crystal, symmetry, system, theory, remark, calculated energy gap [eV], observed
scheelite-type BaWO4, -, +2.4% shear strain between [110] and [001], HSE06, -, 6.41, -
Cs2AlH5, P4/mmm, -, r2SCANh, -, 3.16, -
rhombohedral Mg2Zn3STe4, "R3m, no. 160", -, PBEsol, -, 0.64, -
monoclinic Na2Al2P2S, "C2/m, no. 12", -, B1WC, -, 3.02, -
rhombohedral CaHgAsCl, "R-3m, no. 166", -, SCAN+rVV10, -, 0.00, -
monoclinic In2SSe2, "Cm, no. 8", -, DD-RSH-CAM, -, 1.45, -
trigonal B2Al4AsSb5, "P3m1, no. 156", +6.75% shear strain between [0001] and [1-100], M06-HF, -, 4.59, -
AlBN2, P3m1, -1% biaxial strain in the (0001) plane, PBEsol, -, 3.87, -
tetragonal ZrRuNiSi2, "I-4m2, no. 119", -, HSE06, -, 0.00, -
cubic LiTaF6, "Fm-3m, no. 225", -, DD-PBE0, -, 12.52, -
Sn4SeTe7, Cm, on the lattice of Mo4SeTe7, r2SCAN+rVV10, -, 0.00, -
defect chalcopyrite HgGa2S4, -, -, GLLB-SC, -, 2.92, "band gap 2.79 eV (thiogallate, 300 K, indirect, optical)"
VFeIrPt, Pmmm, -, PBEsol+DMFT, -, 0.00, -
rhombohedral GaAlAsBi, "R3m, no. 160", on the lattice of GaAlAsSb, HISS+SOC, "doubtful: the k-points may have missed a band edge, or a crossing of bands", 0.39, -
orthorhombic Cd2AlPO2, "Cmc21, no. 36", -, r²SCAN, -, 0.97, -
cubic PtS2, "Fd-3m, no. 227", -, LDA, -, 1.19, PtS2 (P-3m1): band gap 0.95 eV (layer-type structure)
hexagonal Ba2Rh, "P63mc, no. 186", -, HSE06, -, 0.00, -
cubic MoCu2, "Fd-3m, no. 227", -, LDA, -, 0.00, -
InAl4P5, I-4, -, HSE06, -, 2.35, -
rhombohedral CsZnCdBO3Cl2, "R3, no. 146", -, LDA+U, -, 3.14, -
orthorhombic Ca4MgTe5, "Immm, no. 71", -, HSE06, -, 2.39, -
SiSe2, Ibam, at 6 GPa, DD-RSH-CAM, -, 2.17, SiSe2 (phase not stated) at ambient pressure: band gap 2.4 eV
rhombohedral CuGeSbTe, "R3m, no. 160", +1.2% shear strain between [0001] and [11-20], HISS, -, 0.00, -
tetragonal Ba2ZrTiN4, "P4mm, no. 99", -, PBEsol, -, 0.73, -